crystal  symmetry  system  method  remark  E_f [eV]
TaNb3VN5  No. 156  neutral Vac_Nb (site 3 of 3), 40-atom simulation cell, with respect to the elemental phases  PET-OMAD-S (machine-learned potential)  -  3.01
SnCl2  No. 12  neutral V_Cl (site 2 of 3), Cl-rich limit, 27-atom supercell  optB86b-vdW  doubtful: it includes the strain energy of another functional's geometry  3.18